DFT results

Fm-3m CsH(100) on Pbam Ca2SnO4(101)
functional: r²SCAN+rVV10
work of separation: 0.63 J/m²
shortest distance across: 1.89 Å
interface dipole: -1.21 eV

amorphous SiO2/largely crystalline HfO2 with an oxide layer of 50% Nb and 50% P
functional: DFT-r2SCAN
remark: a learned potential made the glass
threshold shift: -0.368 V
added thickness: 3.651 Å
energy per cation from its crystalline oxide: -0.404 eV

GeAsSe(001) on a BaS₃(001) substrate
functional: r²SCAN+rVV10 with HSE06 band edges
valence offset (film less substrate): 0.61 eV
conduction offset (film less substrate): 0.44 eV

bilayer with GaSe on top of MgAl₂S₄
functional: HSE06 with r²SCAN's spin-orbit shift
computed lower sheet's gap: 3.018 eV
computed upper sheet's gap: 2.983 eV

Ti3Ir on GaN(10-10)
functional: r²SCAN with HSE06 band edges
remark: this method failed its lab check
electron barrier: 0.59 eV
hole barrier: 2.56 eV

GaAs/In0.625Al0.1875Ga0.1875P on Al0.75Ga0.25As(001)
functional: HSE06 + SOC
electron barrier from the first layer into the second: 0.191 eV
hole barrier from the first layer into the second: 0.550 eV
computed first layer's gap: 1.278 eV
computed second layer's gap: 2.020 eV

film of NbB₂(101̄1) on HfN(100)
functional: r²SCAN+rVV10
work of separation: 2.34 J/m²
shortest distance across: 2.38 Å
contact potential: 2.24 eV

TaIr/H-terminated diamond(111) Schottky junction
functional: r²SCAN with HSE06 band edges
remark: this method failed its lab check
electron barrier: 4.39 eV
hole barrier: 0.90 eV